DFT results

SnS2 [Fd-3m], +1% biaxial strain in the (001) plane | PBEsol | strain energy: 0.954 meV atom⁻¹ | average in-plane normal stress (+ tensile, − compressive): 0.630 GPa